Computed values

Calculations on oxygen vacancy in amorphous In–Ga–Zn–O (In:Ga:Zn = 3:1:1) (independent structural model 4 with 168 atoms) with HSE (remark: a learned potential made the glass; not checked against measurements; the highest saddle's energy is only estimated) yield a percolation threshold energy for long-range hopping above the most stable site, charge state +2 of 1.23 eV.